Fr2Li2ZnCuPo4 (space group C222); BLYP; calculated VBM–CBM gap: 0.00 eV